Simulation summary

When VIr2Co [Pmmn, No. 59] is calculated with r²SCAN (remark: doubtful: it includes the strain energy of another functional's geometry), the enthalpy of formation is -0.34 eV/atom. When Pb2SnS3 [Pmmn, No. 59] (+1% biaxial strain parallel to (001), zero out-of-plane strain) is calculated with r²SCAN, the theoretical direct gap Eg,dir is 0.925 eV. When YAgO2 [R-3m, No. 166] is calculated with LDA (remark: without LO-TO splitting), the highest optical phonon frequency at Γ is 628 cm-1. When Au2CuTiTe4 [I-42m, No. 121] is calculated with optB88-vdW (remark: doubtful: it includes the strain energy of another functional's geometry), the enthalpy of formation is -0.14 eV/atom. When YInRu2O7 [Imma, No. 74] is calculated with SevenNet-l3i5 (machine-learned potential) (remark: not the ground state; without LO-TO splitting), the highest optical phonon frequency at Γ is 598 cm-1. We ran HSE06 on CoNi2CuSn4 [P3m1, No. 156] ([0001], [11-20] shear strain component = +1.12%) and found that its theoretical band gap Eg is 0.00 eV. When Cd2SnS3 [Pmmn, No. 59] (fixed Pb2SnS3 cell) is calculated with PBEsol (remark: doubtful: a control may not isolate what it is meant to, or may not be quite as described), the theoretical band gap Eg is 0.00 eV. We ran LDA on Au12In3Sn [P4/mmm, No. 123] (remark: doubtful: it includes the strain energy of another functional's geometry) and found that its enthalpy of formation is -0.06 eV/atom.